Calculated properties

Calculations on La₆InPb₂ in P6̄2m with LDA yield a N(E) within ~0.2 eV of E_F of 1.454 states/eV per atom.
With HSE, we obtain for PdAgSn₆ in R3̄ a formation energy from the elements of -0.02 eV per atom.
Calculations on Sn₄Ge₂Se₃Te₃ in P2/m with GGA-PBEsol yield a formation energy from the elements of -0.28 eV per atom.
With rVV10, we obtain for C₁₄H₁₄N₄O₆ in P1̄ (pressurized to 0.5 GPa) a CBM effective mass of 3.85 mₑ.